First-principles data

Q: What does DFT (r2SCAN) give for RhBiSe (space group P213) (+3% biaxial strain in the (111) plane)?
A: The E_strain is 20.93 meV atom⁻¹ and the average in-plane stress (σxx + σyy)/2 (tensile > 0) is 5.085 GPa.

Task: estimate the Tersoff (force field) result for SiGe (space group P-6m2) (+0.75% biaxial strain in the (10-10) plane).
Answer: E_strain 1.378 meV atom⁻¹ and average in-plane stress (σxx + σyy)/2 (tensile > 0) 1.370 GPa

Q: What does SevenNet-l3i5 (machine-learned potential) give for AlB2-type CrB₂ (space group P6/mmm) (+1% strain along the [0001] axis, no transverse cell relaxation)?
A: The E_strain is 0.941 meV atom⁻¹ and the uniaxial stress (tension positive) is 3.919 GPa.

Task: estimate the DFT (PBEsol) result for a two-dimensional structure of TiSSe (in-plane uniaxial ε = +1%, ⊥ shortest lattice translation).
Answer: E_strain 0.492 meV atom⁻¹ and in-plane uniaxial stress (+ tensile, − compressive) 0.713 N/m

Task: estimate the PET-OMAD-S (machine-learned potential) result for trigonal Ti₂CoPd₂Si₄ (space group P3̄m1) (ε_[112̄0] = -0.8%, uniaxial).
Answer: E_strain 0.359 meV atom⁻¹ and uniaxial stress (tension positive) -0.906 GPa

Task: estimate the PET-OMAD-S+D3(BJ) (machine-learned potential) result for rhombohedral ScZnGaO₄ (space group R3m) (+2.4% (0001) biaxial strain).
Answer: E_strain 11.13 meV atom⁻¹ and average in-plane stress (σxx + σyy)/2 (tensile > 0) 6.386 GPa

Task: estimate the PET-OMAD-S (machine-learned potential) result for orthorhombic NiAl₃ (space group Pmmm) ((010) in-plane biaxial strain of -2.4%, no out-of-plane cell relaxation).
Answer: E_strain 14.22 meV atom⁻¹ and average in-plane stress (σxx + σyy)/2 (tensile > 0) -7.317 GPa

Q: What does PET-OMAD-S+D3(BJ) (machine-learned potential) give for monoclinic SbAs₃Se₆ (space group P2₁/m) (ε_[100] = -0.8%, uniaxial)?
A: The E_strain is 0.221 meV atom⁻¹ and the uniaxial stress (tension positive) is -0.395 GPa.

Task: estimate the SevenNet-l3i5+D3(BJ) (machine-learned potential) result for AlGaS2Te (space group Pmm2) (+1.5% shear strain between [100] and [001]).
Answer: E_strain 0.329 meV atom⁻¹ and shear stress 0.281 GPa

Task: estimate the DFT (r2SCAN) result for ThSi2-type YSi₂ (space group I4₁/amd) (+3.6% (001) biaxial strain) (remark: doubtful).
Answer: E_strain 3.521 meV atom⁻¹

Q: What does rVV10 give for rhombohedral CB₄Cl₆O (space group R3m) (sheared by +1.5% between the [112̄0] and [0001] axes)?
A: The E_strain is 0.065 meV atom⁻¹ and the shear stress is 0.066 GPa.

Q: What does DFT (r2SCAN) give for orthorhombic Zr₃Co₃Zn₂Hg (space group Amm2) (-4.5% (001) biaxial strain) (remark: doubtful)?
A: The E_strain is 38.95 meV atom⁻¹ and the average in-plane stress (σxx + σyy)/2 (tensile > 0) is -8.372 GPa.

Task: estimate the SevenNet-l3i5 (machine-learned potential) result for monoclinic In₂Ti₂O₇ (space group C2/m) (-2% (001) biaxial strain).
Answer: E_strain 6.367 meV atom⁻¹ and average in-plane stress (σxx + σyy)/2 (tensile > 0) -3.636 GPa

Task: estimate the rev-vdW-DF2 result for rhombohedral As₂SSe₂ (space group R3̄m) (+2.4% strain along the [112̄0] axis, no transverse cell relaxation).
Answer: E_strain 4.447 meV atom⁻¹ and uniaxial stress (tension positive) 2.690 GPa

Q: What does PET-OMat-S (machine-learned potential) give for orthorhombic YScInN₃ (space group Imm2) (ε_[001] = +0.75%, uniaxial)?
A: The E_strain is 0.565 meV atom⁻¹ and the uniaxial stress (tension positive) is 1.861 GPa.

Task: estimate the PET-OMat-S (machine-learned potential) result for tetragonal Cr₅Ir (space group P4/mmm) (-2% (100) biaxial strain).
Answer: E_strain 12.78 meV atom⁻¹ and average in-plane stress (σxx + σyy)/2 (tensile > 0) -8.559 GPa

Q: What does SevenNet-l3i5 (machine-learned potential) give for MgZnGa2Al2O8 (space group Imm2) (-0.5% biaxial strain in the (001) plane)?
A: The E_strain is 0.352 meV atom⁻¹ and the average in-plane stress (σxx + σyy)/2 (tensile > 0) is -1.106 GPa.

Task: estimate the mBEEF result for rhombohedral Bi₈Te₃ (space group R3̄m) (-1.5% (0001) biaxial strain).
Answer: E_strain 3.623 meV atom⁻¹ and average in-plane stress (σxx + σyy)/2 (tensile > 0) -1.118 GPa

Task: estimate the DFT (r2SCAN) result for ZrAl3-type Pd₃In (ε_[001] = +1%, uniaxial).
Answer: E_strain 0.333 meV atom⁻¹ and uniaxial stress (tension positive) 0.706 GPa

Q: What does WC give for hexagonal Mn₂Ge (space group P6₃/mmc) (+2.25% (0001) biaxial strain)?
A: The E_strain is 15.39 meV atom⁻¹ and the average in-plane stress (σxx + σyy)/2 (tensile > 0) is 8.963 GPa.

Task: estimate the DFT (LDA) result for cubic Na₂O (space group Fd3̄m) (+2% (111) biaxial strain).
Answer: E_strain 2.162 meV atom⁻¹ and average in-plane stress (σxx + σyy)/2 (tensile > 0) 0.450 GPa

Q: What does DFT (PBEsol) give for rhombohedral Rb₂Sn₂O₃ (space group R3̄m) (sheared by +1.2% between the [11̄00] and [0001] axes)?
A: The E_strain is 0.127 meV atom⁻¹ and the shear stress is 0.147 GPa.

Task: estimate the EAM (force field) result for γ-TiAl (sheared by +1.5% between the [110] and [001] axes).
Answer: E_strain 1.083 meV atom⁻¹ and shear stress 1.383 GPa

Task: estimate the DFT (PBEsol) result for C14 YOs₂ (space group P6₃/mmc) (+1.2% (0001) biaxial strain) (remark: doubtful).
Answer: E_strain 4.193 meV atom⁻¹